DFT results

* La₂OS₂ in Pnma: r²SCAN per-atom electron population of the occupied La(5d) states 1.5, occupied La 5d band center relative to the valence band maximum -2.50 eV, per-atom electron population of the occupied La(4f) states 0.2, occupied La 4f band center relative to the valence band maximum -1.40 eV, per-atom electron population of the occupied O(2p) states 4.7, occupied O 2p band center relative to the valence band maximum -2.43 eV
* Sc₂ZrCu₃Al₃ in Amm2: r²SCAN per-atom electron population of the occupied Al(3p) states 2.7, occupied Al 3p band center relative to the Fermi level -2.82 eV
* Ca₂Pt₃Al₅ in Cmc2₁: r²SCAN per-atom electron population of the occupied Pt(5d) states 9.1, occupied Pt 5d band center relative to the Fermi level -3.94 eV, per-atom electron population of the occupied Al(3p) states 2.3, occupied Al 3p band center relative to the Fermi level -3.29 eV
* C₈H₈CuN₁₄O₄ in P2₁/c: r²SCAN+rVV10 per-atom electron population of the occupied N(2p) states 3.3, occupied N 2p band center relative to the valence band maximum -4.65 eV, per-atom electron population of the occupied H(1s) states 0.6, occupied H 1s band center relative to the valence band maximum -7.50 eV
* Ba5LaSi6 in Pnma: r²SCAN per-atom electron population of the occupied Ba(5p) states 6.0, occupied Ba 5p band center relative to the Fermi level -14.14 eV, per-atom electron population of the occupied La(5d) states 2.4, occupied La 5d band center relative to the Fermi level -2.54 eV, per-atom electron population of the occupied La(4f) states 0.2, occupied La 4f band center relative to the Fermi level -1.75 eV
* Ba₂Cu₆As₃ in P6̄2m: r²SCAN per-atom electron population of the occupied Ba(5p) states 6.0, occupied Ba 5p band center relative to the Fermi level -13.95 eV, per-atom electron population of the occupied Cu(3d) states 9.8, occupied Cu 3d band center relative to the Fermi level -2.98 eV, per-atom electron population of the occupied As(4s) states 1.8, occupied As 4s band center relative to the Fermi level -11.09 eV
* CaMn₂Si₂C in P4/mmm: r²SCAN per-atom electron population of the occupied Mn(3d) states 5.7, occupied Mn 3d band center relative to the Fermi level -2.99 eV, per-atom electron population of the occupied Si(3p) states 3.3, occupied Si 3p band center relative to the Fermi level -3.46 eV, per-atom electron population of the occupied C(2p) states 3.4, occupied C 2p band center relative to the Fermi level -4.28 eV
* YZr₂Pt₉ in P4/mmm: r²SCAN per-atom electron population of the occupied Y(4d) states 2.2, occupied Y 4d band center relative to the Fermi level -3.52 eV, per-atom electron population of the occupied Zr(4d) states 2.9, occupied Zr 4d band center relative to the Fermi level -3.77 eV, per-atom electron population of the occupied Pt(5d) states 9.0, occupied Pt 5d band center relative to the Fermi level -3.46 eV
* Pt3Cd in Pm-3m: r²SCAN per-atom electron population of the occupied Pt(5d) states 9.1, occupied Pt 5d band center relative to the Fermi level -3.03 eV, per-atom electron population of the occupied Cd(4d) states 10, occupied Cd 4d band center relative to the Fermi level -8.89 eV
* Ca2C2At in C2/c: r²SCAN per-atom electron population of the occupied C(2p) states 3.5, occupied C 2p band center relative to the Fermi level -4.95 eV, per-atom electron population of the occupied At(6p) states 5.7, occupied At 6p band center relative to the Fermi level -4.73 eV
* Ca₂ScZrO₆ in P2₁/c: r²SCAN per-atom electron population of the occupied Sc(3d) states 1.2, occupied Sc 3d band center relative to the Fermi level -2.16 eV, per-atom electron population of the occupied Zr(4d) states 1.8, occupied Zr 4d band center relative to the Fermi level -2.62 eV, per-atom electron population of the occupied O(2p) states 5.0, occupied O 2p band center relative to the Fermi level -1.55 eV
* Ti₆Co₅Ir in Immm: r²SCAN per-atom electron population of the occupied Ti(3d) states 2.9, occupied Ti 3d band center relative to the Fermi level -2.41 eV, per-atom electron population of the occupied Co(3d) states 7.8, occupied Co 3d band center relative to the Fermi level -2.64 eV, per-atom electron population of the occupied Ir(5d) states 7.9, occupied Ir 5d band center relative to the Fermi level -3.97 eV